First-principles data

Q: What does DD-r²SCANH+SOC give for tetragonal C3H9In [P42/n] (4.5 GPa)?
A: The calculated energy band gap is 6.02 eV.

Task: estimate the PBE0-1/3 result for chalcopyrite AgInS2 [I-42d] (ε_biax = +0.75% in the (001) plane).
Answer: calculated energy band gap 2.78 eV
As measured, unstrained AgInS2 (chalcopyrite, I-42d) has a band gap of 1.87 eV (direct).

Task: estimate the HSE06+D3 result for monoclinic SnF4 [C2/c].
Answer: calculated energy band gap 4.85 eV

Task: estimate the rev-vdW-DF2 result for monoclinic SnTeSe4 [C2/m] (remark: doubtful: the gap is so narrow that the bands may be crossed or inverted).
Answer: calculated energy band gap 0.06 eV

Task: estimate the r²SCAN+SOC result for Hf3Bi2Sb [Cmcm].
Answer: calculated energy band gap 0.00 eV

Q: What does HSEsol give for In3GaV4O16 [C2]?
A: The calculated energy band gap is 3.06 eV.

Task: estimate the rMS-RPBEl result for orthorhombic K2SI3Br3 [Fmm2] (ε_biax = +1.6% in the (001) plane).
Answer: calculated energy band gap 1.08 eV

Q: What does DSH give for monoclinic C2H8N2 [P21/c] (4 GPa)?
A: The calculated energy band gap is 8.24 eV.

Q: What does DFT (r2SCAN) give for trigonal W2PtCo2Si4 [P3m1]?
A: The calculated energy band gap is 0.00 eV.

Q: What does hybrid DFT (HSE06) give for cubic WPd12 [Im-3]?
A: The calculated energy band gap is 0.00 eV.

Q: What does hybrid DFT (HSE06) give for trigonal TiMn2Se6 [P-3m1] (3 GPa)?
A: The calculated energy band gap is 0.00 eV.

Q: What does r²SCAN0 give for trigonal Fr2HfF6 [P-3m1]?
A: The calculated energy band gap is 10.11 eV.

Q: What does r²SCAN+rVV10 give for trigonal Ga2B2N3Sb [P3m1] (constrained to the Ga2B2N3As lattice)?
A: The calculated energy band gap is 0.00 eV.

Task: estimate the DFT (r2SCAN) result for trigonal RaMnWO6 [P312] (6 GPa).
Answer: calculated energy band gap 2.26 eV

Task: estimate the HSE12 result for triclinic C7H6ClNO4S [P-1] (under uniaxial strain of -1% in the [001] direction) (remark: doubtful: the cell may not be fully relaxed).
Answer: calculated energy band gap 3.98 eV

Task: estimate the DD-PBE0 result for Ba2Hg4Si3GeO14 [Pm].
Answer: calculated energy band gap 3.06 eV